Simulation summary

crystal	symmetry	system	theory	remark	result
orthorhombic GaIn3P3Sb	Amm2	-	DFT-r2SCAN	-	a-axis length 4.219 Å; lattice constant b 8.400 Å; lattice parameter c 11.95 Å; crystallographic density Dx 4.933 g/cc; mean nearest-neighbour (NN) spacing 2.497 Å
monoclinic C2H8ZnN2O4Te2	P2_1/c	at 8 GPa	DFT-HSE06	doubtful	orientationally averaged effective hole mass (harmonic average) 0.776 m_0
cubic Ag3S4TlZr	P-43m	+1% biaxial strain in the (001) plane	DFT-HSE06	-	computed lowest direct band-gap energy E_dir 3.435 eV; orientationally averaged effective hole mass (harmonic average) 0.821 m_0; strain energy per atom 0.910 meV atom⁻¹; ⟨σ∥⟩ (tension positive) 0.575 GPa
monoclinic calcium metaniobate	C2/m	-	DFT-PBEsol	-	electron effective mass 1.17 m_0